DFT results

TmPd2Sn (Fm-3m, cubic), tin-119 Mössbauer spectra | r2SCAN | isomeric shift of Sn referred to CaSnO3 or SnO2: 1.51 mm/s | nuclear quadrupole splitting of Sn: 0.00 mm/s
Li2CdPb (Fm-3m, cubic) | r2SCAN | partial DOS of Cd 4d states at EF per eV and Cd atom: 0.010 | partial DOS of Pb 6s states at EF per eV and Pb atom: 0.026 | partial DOS of Pb 6p states at EF per eV and Pb atom: 0.81